Calculated properties

[r2SCAN+D3(BJ)] Mo3ReS4Te4 [Pm, No. 6], biaxially strained by +1.6% in the (001) plane: unit cell dimension a = 6.045 Å, unit-cell edge length b = 3.339 Å, c lattice constant = 12.91 Å, crystal density = 7.103 g/cm^3, average nearest-neighbor distance = 2.527 Å, distance from rhenium to the closest atom in its first coordination shell = 2.436 Å
[DFT (PBEsol)] BaHfO6PbZr [Pmmm, No. 47], biaxially strained by +3% in the (001) plane: unit cell dimension a = 4.277 Å, unit-cell edge length b = 5.742 Å, c lattice constant = 6.046 Å, crystal density = 7.943 g/cm^3, average nearest-neighbor distance = 2.250 Å, distance from lead to the closest atom in its first coordination shell = 2.871 Å